intermetallic ScCr2Ga4 (space group I4/mmm) / DFT (r2SCAN) / unscreened plasma frequency 3.01 eV / root-mean-square Fermi velocity 4.12 ×10⁵ m/s / figure of merit ρ_0λ 22.9 ×10⁻¹⁶ Ω m² / minimum plasma frequency 2.61 eV / largest principal plasma frequency 3.19 eV / electrical resistivity times electron mean free path (ρ·λ) for transport along the best axis 21.0 ×10⁻¹⁶ Ω m²
intermetallic BaAgSn2 (space group Cmcm) / DFT (r2SCAN) / unscreened plasma frequency 4.09 eV / root-mean-square Fermi velocity 7.07 ×10⁵ m/s / figure of merit ρ_0λ 22.6 ×10⁻¹⁶ Ω m² / minimum plasma frequency 1.77 eV / largest principal plasma frequency 4.92 eV / electrical resistivity times electron mean free path (ρ·λ) for transport along the best axis 16.0 ×10⁻¹⁶ Ω m²
nickel vanadium telluride (NiVTe2) (space group Pmna) / r2SCAN+rVV10 / unscreened plasma frequency 0.91 eV / root-mean-square Fermi velocity 2.10 ×10⁵ m/s / figure of merit ρ_0λ 132 ×10⁻¹⁶ Ω m² / minimum plasma frequency 0.74 eV / largest principal plasma frequency 1.18 eV / electrical resistivity times electron mean free path (ρ·λ) for transport along the best axis 81.5 ×10⁻¹⁶ Ω m²
calcium palladium antimonide (Ca2PdSb2) (space group C2/m) / r2SCAN+rVV10 / unscreened plasma frequency 3.00 eV / root-mean-square Fermi velocity 4.21 ×10⁵ m/s / figure of merit ρ_0λ 26.3 ×10⁻¹⁶ Ω m² / minimum plasma frequency 2.04 eV / largest principal plasma frequency 4.04 eV / electrical resistivity times electron mean free path (ρ·λ) for transport along the best axis 15.3 ×10⁻¹⁶ Ω m²
intermetallic YbPdIn4 (space group Cmcm) / DFT (r2SCAN) / unscreened plasma frequency 4.46 eV / root-mean-square Fermi velocity 6.32 ×10⁵ m/s / figure of merit ρ_0λ 16.5 ×10⁻¹⁶ Ω m² / minimum plasma frequency 3.61 eV / largest principal plasma frequency 5.21 eV / electrical resistivity times electron mean free path (ρ·λ) for transport along the best axis 12.5 ×10⁻¹⁶ Ω m²
BPd6Si2 (space group P-62m) / DFT (r2SCAN) / unscreened plasma frequency 5.36 eV / root-mean-square Fermi velocity 6.67 ×10⁵ m/s / figure of merit ρ_0λ 11.9 ×10⁻¹⁶ Ω m² / minimum plasma frequency 5.03 eV / largest principal plasma frequency 5.95 eV / electrical resistivity times electron mean free path (ρ·λ) for transport along the best axis 9.31 ×10⁻¹⁶ Ω m²
scandium magnesium titanium nitride (ScMgTi2N) (space group P4/mmm) / DFT (r2SCAN) / unscreened plasma frequency 2.44 eV / root-mean-square Fermi velocity 3.02 ×10⁵ m/s / figure of merit ρ_0λ 26.8 ×10⁻¹⁶ Ω m² / minimum plasma frequency 2.33 eV / largest principal plasma frequency 2.65 eV / electrical resistivity times electron mean free path (ρ·λ) for transport along the best axis 24.2 ×10⁻¹⁶ Ω m²
Ba3Pa2PuAs6 (space group C2/m) / r2SCAN+rVV10 / unscreened plasma frequency 1.36 eV / root-mean-square Fermi velocity 1.72 ×10⁵ m/s / figure of merit ρ_0λ 54.5 ×10⁻¹⁶ Ω m² / minimum plasma frequency 1.32 eV / largest principal plasma frequency 1.41 eV / electrical resistivity times electron mean free path (ρ·λ) for transport along the best axis 51.0 ×10⁻¹⁶ Ω m²
Y2MnPdC (space group P4/mmm) / DFT (r2SCAN) / unscreened plasma frequency 3.15 eV / root-mean-square Fermi velocity 3.79 ×10⁵ m/s / figure of merit ρ_0λ 20.2 ×10⁻¹⁶ Ω m² / minimum plasma frequency 2.66 eV / largest principal plasma frequency 3.96 eV / electrical resistivity times electron mean free path (ρ·λ) for transport along the best axis 13.9 ×10⁻¹⁶ Ω m²
strontium ruthenium boride (SrRu2B2) (space group I4/mmm) / DFT (r2SCAN) / unscreened plasma frequency 2.50 eV / root-mean-square Fermi velocity 3.07 ×10⁵ m/s / figure of merit ρ_0λ 26.6 ×10⁻¹⁶ Ω m² / minimum plasma frequency 1.05 eV / largest principal plasma frequency 2.97 eV / electrical resistivity times electron mean free path (ρ·λ) for transport along the best axis 19.5 ×10⁻¹⁶ Ω m²
potassium silver tin chloride (K3Ag2SnCl9) (space group P-3m1) / r2SCAN+rVV10 / unscreened plasma frequency 0.29 eV / root-mean-square Fermi velocity 2.03 ×10⁵ m/s / minimum plasma frequency 0.25 eV / largest principal plasma frequency 0.31 eV
potassium copper uranium sulfide (K2Cu3US5) (space group Cmcm) / DFT (r2SCAN) / unscreened plasma frequency 1.17 eV / root-mean-square Fermi velocity 2.04 ×10⁵ m/s / figure of merit ρ_0λ 80.3 ×10⁻¹⁶ Ω m² / minimum plasma frequency 0.04 eV / largest principal plasma frequency 2.03 eV / electrical resistivity times electron mean free path (ρ·λ) for transport along the best axis 26.8 ×10⁻¹⁶ Ω m²
Mg4TiPt5 (space group P4/mmm) / DFT (r2SCAN) / unscreened plasma frequency 5.32 eV / root-mean-square Fermi velocity 6.63 ×10⁵ m/s / figure of merit ρ_0λ 13.0 ×10⁻¹⁶ Ω m² / minimum plasma frequency 4.99 eV / largest principal plasma frequency 5.91 eV / electrical resistivity times electron mean free path (ρ·λ) for transport along the best axis 10.9 ×10⁻¹⁶ Ω m²
intermetallic Hf2FeCo (space group P4/mmm) / DFT (r2SCAN) / unscreened plasma frequency 4.77 eV / root-mean-square Fermi velocity 5.73 ×10⁵ m/s / figure of merit ρ_0λ 12.6 ×10⁻¹⁶ Ω m² / minimum plasma frequency 4.64 eV / largest principal plasma frequency 4.84 eV / electrical resistivity times electron mean free path (ρ·λ) for transport along the best axis 12.0 ×10⁻¹⁶ Ω m²
intermetallic Ti5Mo (space group P4/mmm) / DFT (r2SCAN) / unscreened plasma frequency 3.74 eV / root-mean-square Fermi velocity 2.44 ×10⁵ m/s / figure of merit ρ_0λ 9.58 ×10⁻¹⁶ Ω m² / minimum plasma frequency 2.39 eV / largest principal plasma frequency 4.26 eV / electrical resistivity times electron mean free path (ρ·λ) for transport along the best axis 7.39 ×10⁻¹⁶ Ω m²
intermetallic Hf4Co2Zn5 (space group P2/m) / DFT (r2SCAN) / unscreened plasma frequency 2.80 eV / root-mean-square Fermi velocity 3.05 ×10⁵ m/s / figure of merit ρ_0λ 20.7 ×10⁻¹⁶ Ω m² / minimum plasma frequency 2.27 eV / largest principal plasma frequency 3.46 eV / electrical resistivity times electron mean free path (ρ·λ) for transport along the best axis 15.7 ×10⁻¹⁶ Ω m²